Computed values

[PBEsol] LaYNiCu (space group F-43m), (110) surface, 7.3 Å film: D(E) averaged from about 0.2 eV below to about 0.2 eV above EF = 0.894 states/eV per atom
[LDA] 1T-hafnium ditelluride (space group P-3m1, no. 164), 2D sheet, 1 layer: D(E) averaged from about 0.2 eV below to about 0.2 eV above EF = 0.282 states/eV per atom
[LDA] Mo2Cr (space group P-3m1, no. 164): D(E) averaged from about 0.2 eV below to about 0.2 eV above EF = 0.748 states/eV per atom, Fermi velocity averaged over the Fermi surface = 5.723 10⁵ m/s
[r2SCAN+rVV10] Ni3Bi2Te2 (space group C2/m, no. 12): D(E) averaged from about 0.2 eV below to about 0.2 eV above EF = 0.578 states/eV per atom